Calculated properties

## a-InGaZnO<sub>4</sub>, Zn atom (bonded to 4 O; 4.00 Å from the defect) at an O vacancy (charge 0; the missing O was bonded to 1 In and 2 Ga; nearest metals Ga at 1.9 Å, In at 2.2 Å, Ga at 3.0 Å, In at 3.0 Å and Zn at 3.5 Å)
r2SCAN meta-GGA results
remark: not checked against measurements; a learned potential made the glass; includes a lasting rearrangement of the glass; with the core hole its sign may differ
initial-state Zn 1s core-level shift (CLS) from the mean Zn binding energy in the defect-free film: 0.28 eV
initial-state Zn 1s core-level shift (CLS) from the same atom's binding energy in the pristine structure: 0.07 eV